We ran r²SCAN+rVV10 on Zn3CrP4 (space group P21/c) and found that its largest atomic moment is 2.45 μB, its magnetisation is 0.00 T, its size of the spin polarisation at Fermi level is 0.00 % and its lead of parallel spins over the best other order is -57 meV per magnetic atom. When RuMnLaO6 (space group P312) is calculated with r²SCAN+rVV10, the largest atomic moment is 2.44 μB, the magnetisation is 0.00 T and the lead of parallel spins over the best other order is -78 meV per magnetic atom.